DFT results

Within HSE06 hybrid DFT, Se_S in YAsS in Pnma, #62 (site fraction 1/16) is found to have a theoretical largest eigenvalue gap in the neighborhood of the Fermi level of 0.316 eV and a theoretical HOMO-LUMO gap of 0.316 eV. Ba2PtPd in P21/m was studied in DFT (PBEsol), where its volume equals 28.9 Å^3/atom. Measurements on bulk PdBiTe (cobaltite type, P213) find a band gap of 0 eV (a metal, no gap). The (001) surface of PdBiTe in P213 (6.6 Å film) was studied in HSE06 hybrid DFT, where its theoretical band gap equals 0.65 eV. Within MS-B86bl, Rh₂SmSi₂ in Fmmm, #69 is found to have a DOS within ~0.4 eV of E_F of 1.041 states/eV per atom and a DOS spin polarization near E_F of 66.02 %. Within r2SCAN meta-GGA, the Cr₃CN (110) surface in Cmcm, #63 (10.5 Å thick) is found to have a work function φ of 4.15 eV. the Al₆Zn₂Rh (10-10) surface in P-62m, #189 (12.3 Å thick) was studied in DFT (PBEsol), where its work function φ equals 4.53 eV. Within HSE06 hybrid DFT, the ZrSrO₃ (110) surface in C2/c, #15 (11.1 Å thick) is found to have an electron affinity of 2.07 eV. Mo substituting for Al (next to 6 Al and 8 Ru) in Ru2Al3 in I4/mmm (1 in 15) was studied in rev-vdW-DF2 (remark: doubtful: it includes the strain energy of another functional's geometry), where its ΔE_sub equals 1.19 eV. Within PET-OMat-S (machine-learned potential), GaCoGe in F-43m, #216 is found to have a volume of 15.1 Å^3/atom. SnAg₂SeTe₂ in Cmc2₁, #36 was studied in PET-MAD-S 1.6 (machine-learned potential), where its lowest ω_opt(Γ) (< 0 if imaginary) equals 21.53 cm^-1. the CuS₂ (10-10) surface in R-3m, #166 (8.4 Å thick) was studied in r2SCAN+D3(BJ)-ATM (remark: doubtful: the cells may differ in a second way, such as a distortion that only some of them made, so their differences needn't come from the stated change), where its work function φ equals 5.47 eV. the Cu₃Ni (001) surface in Pmmn, #59 (8.6 Å thick) was studied in r2SCAN meta-GGA, where its surface energy σ equals 1.74 J m-2. Cd_Ag in AgScSe₂ in P-3m1, #164 (site fraction 1/9) was studied in r2SCAN meta-GGA, where its lattice parameter along the a axis equals 3.899 Å, its unit-cell parameter c equals 6.633 Å, its average distance from the dopant site to its 6 nearest neighbors equals 2.856 Å and its change in cell volume per atom equals 0.085 %. Asᵢ⁰ in Hf₄Sb₂AsP in P-3m1, #164 (simulation box of 32 atoms) was studied in r2SCAN meta-GGA, where its largest atomic shift in the host crystal equals 0.446 Å. Within SevenNet-l3i5 (machine-learned potential), Np₄SO₃ in Pm-3m, #221 is found to have an E_f of -1.51 eV atom⁻¹. Within r2SCAN meta-GGA, the Zn₄Cu₄Ca (101) surface in I4/m, #87 (3.8 Å thick) is found to have a surface energy σ of 1.15 J m-2. Sn₃InAg in C2/m, #12 was studied in SevenNet-0 (machine-learned potential), where its volume equals 27.2 Å^3/atom. Within r2SCAN+rVV10, Cu_Co in Co₃Si in P6₃/mmc, #194 (site fraction 1/18) is found to have a DOS within ~0.4 eV of E_F of 1.063 states/eV per atom. Within r2SCAN meta-GGA, v_Al⁰ (next to 3 As and 1 Sb) in Al₂In₅As₄Sb₃ in Cm, #8 (simulation box of 28 atoms) is found to have a mean outward NN displacement Δr around the defect of -0.269 Å and a largest atomic shift in the host crystal of 0.665 Å. Within HSEsol, YNa₂KBr₆ in R3, #146 is found to have a theoretical band gap of 5.64 eV. Within SG4, Y3CBi in P4/mbm is found to have a DOS within ~0.2 eV of E_F of 0.666 states/eV per atom. Within PET-OMat-S (machine-learned potential), S_N (site 2 of 2) in cubic Zn₃N₂ (site fraction 1/16) is found to have a ΔE_sub of -0.72 eV. Sb substituting for Sc in ScTe in P63/mmc (1 in 16) was studied in DFT (PBEsol), where its DOS within ~0.4 eV of E_F equals 0.651 states/eV per atom. Within r2SCAN+rVV10, the CuMg₃Sr (110) surface in P2₁/m, #11 (8.1 Å thick) is found to have a work function φ of 3.08 eV. Within HSE06 hybrid DFT, SnInCuTe₃Se in P1, #1 is found to have an energy of mixing ΔE_mix (reference states: CuInSnTe₄ and CuInSnSe₄, both in space group I-4) of 6.425 meV atom⁻¹. Within DFT-LDA, the (11-20) surface of Cd4ZnSTe4 in R3m (8.9 Å film) is found to have an IP of 5.51 eV. Within r2SCAN meta-GGA, a neutral Ba-on-Ca antisite in Ba2SrCa in F-43m (32-atom cell) is found to have a DOS within ~0.4 eV of E_F of 1.381 states/eV per atom. V_Ta⁰ in Ru₆TaTi in P4/mmm, #123 (simulation box of 32 atoms) was studied in HSE12, where its DOS within ~0.4 eV of E_F equals 0.807 states/eV per atom. Within LDA (VWN), L12 Al₃U (remark: not the ground state) is found to have a DOS within ~0.2 eV of E_F of 1.551 states/eV per atom, a DOS spin polarization near E_F of 39.56 % and a largest atomic spin magnetic moment of 1.669 Bohr magnetons. A freestanding sheet of WNb₂S₄Se₂ in Cm, #8 (2L) was studied in r2SCAN+D3(BJ), where its DOS within ~0.2 eV of E_F equals 0.630 states/eV per atom. Ca substituting for Sb (3-fold site) in Sb2AsS2 in C2/m (1 in 12) was studied in HSE06+D3(BJ) (remark: doubtful: it includes the strain energy of another functional's geometry), where its ΔE_sub equals -2.44 eV. Zn_Ga in GaTa₂C MAX phase (site fraction 1/8) was studied in DFT (PBEsol), where its ΔE_sub equals 0.48 eV.